{"formula": "BaCuSn₄", "sg": "Cmcm", "xc": "r2SCAN", "volume-normalized absorption cross section of a small nanosphere in water (400–700 nm) [μm²/μm³]": 14, "volume-normalized absorption cross section of a small nanosphere in water (700–1350 nm) [μm²/μm³]": 3.1}
{"formula": "SrAg₂Zn", "sg": "Pnma", "xc": "r2SCAN", "Drude plasma frequency [eV]": 4.19, "√⟨v_F²⟩ [×10⁵ m/s]": 5.75, "ρ0 × λ [×10⁻¹⁶ Ω m²]": 17.2, "min. plasma freq. [eV]": 3.53, "largest principal value of ωp [eV]": 5.19, "ρλ product along the best axis [×10⁻¹⁶ Ω m²]": 11.5}
{"formula": "MgPd₂Pt", "sg": "Fm-3m", "xc": "r2SCAN", "average volume per atom [Å³/atom]": 15.4}
{"formula": "La2Ir2Zn3", "sg": "C2/m", "xc": "r2SCAN", "La-site Vzz [×10²¹ V/m²]": -8.57, "La quadrupolar asymmetry parameter ηQ": 0.58, "magnitude of e²qQ/h at the La site [MHz]": 42.7, "max. NQR freq. (La) [MHz]": 8.82}
{"formula": "RbHo2Cu3S5", "sg": "Cmcm", "xc": "r2SCAN", "energy separation ΔE to the next valence band [eV]": 0.00}
{"formula": "BaYCuTe₃", "sg": "P2₁/m", "xc": "r2SCAN+rVV10", "effective mass of electrons along the crystallographic b axis [m0]": 0.25, "electron effective mass along a direction 2° from [100] [m0]": 0.39, "electron effective mass me* at 2° from the (001) normal [m0]": 7.2}
{"formula": "Ta₃MnGa₂C₂", "sg": "P3m1", "xc": "r2SCAN", "net spin moment [μ_B/atom]": 0.37}
{"formula": "Th2Zn17-type Gd₂Fe₁₇", "xc": "r2SCAN", "resistivity–mean free path product along the worst axis [×10⁻¹⁶ Ω m²]": 24.4, "transport spin polarization [%]": 80}